Computed values

r2SCAN gives a single N atom inserted into amorphous Ru70Ta30 (averaged over supercells, no ZPE correction) (remark: not checked against measurements; the glass itself settled at a site, which makes this unsure; a most stable site has a host atom moved to another place, and a lower one may have been missed; for H in metallic glasses such barriers are mostly above the measured ones; a learned potential made the glass) a diffusion energy barrier of 1.73 eV.
PBEsol on rescaled r2SCAN geometries predicts that a single He atom inserted into amorphous Ti37Al27C36 (averaged over supercells, no ZPE correction) (remark: not checked against measurements; a site's energy may be too low, if the glass itself settled; a cell of the glass isn't fully settled; the settled glass's own saddles weren't calculated, which makes the barrier unsure; a most stable site has a host atom moved to another place, and a lower one may have been missed; for H in metallic glasses such barriers are mostly above the measured ones; a learned potential made the glass) has a diffusion energy barrier of 1.30 eV.
RPBE on rescaled r2SCAN geometries gives a single C atom inserted into amorphous TiSi (averaged over supercells, no ZPE correction) (remark: not checked against measurements; a site's energy may be too low, if the glass itself settled; a most stable site has a host atom moved to another place, and a lower one may have been missed; for H in metallic glasses such barriers are mostly above the measured ones; a learned potential made the glass) a diffusion energy barrier of 2.10 eV.
RPBE on rescaled r2SCAN geometries predicts that a single B atom inserted into amorphous Ta36Si14N50 (in one cell, at the highest saddle of the easiest endless path, with nearby atoms N 1.54, N 1.57, Si 2.08, Ta 2.34, Ta 2.34, Ta 2.79 Å away, without zero-point energy) (remark: not checked against measurements; the glass itself settled at a site, which makes this unsure; the glass itself settled at a saddle, which makes this unsure; a most stable site has a host atom moved to another place, and a lower one may have been missed; for H in metallic glasses such barriers are mostly above the measured ones; a learned potential made the glass) has a diffusion energy barrier of 3.35 eV.
RPBE on rescaled r2SCAN geometries gives a single Cl atom inserted into amorphous W4N (in one cell, at the highest saddle of the easiest endless path, with nearby atoms W 2.33, W 2.39, W 2.47, W 2.52, N 2.60, W 2.71, W 2.97 Å away, without zero-point energy) (remark: not checked against measurements; a most stable site has a host atom moved to another place, and a lower one may have been missed; an unconverged hop may be higher; for H in metallic glasses such barriers are mostly above the measured ones; a learned potential made the glass) a diffusion energy barrier of 2.99 eV.
r2SCAN gives a single F atom inserted into amorphous Ti37Al27C36 (in one cell, at the highest saddle of the easiest endless path, with nearby atoms Al 1.73, Ti 2.01, Al 2.54 Å away, without zero-point energy) (remark: not checked against measurements; a site's energy may be too low, if the glass itself settled; a cell of the glass isn't fully settled; the settled glass's own saddles weren't calculated, which makes the barrier unsure; a most stable site has a host atom moved to another place, and a lower one may have been missed; for H in metallic glasses such barriers are mostly above the measured ones; a learned potential made the glass) a diffusion energy barrier of 1.80 eV.
r2SCAN gives an extra O atom in amorphous W64B20N16 (in one cell, at the highest saddle of the easiest endless path, with nearby atoms W 1.97, W 2.03, W 2.18 Å away, without zero-point energy) (remark: not checked against measurements; a most stable site has a host atom moved to another place, and a lower one may have been missed; an unconverged hop may be higher; for H in metallic glasses such barriers are mostly above the measured ones; a learned potential made the glass) a diffusion energy barrier of 2.25 eV.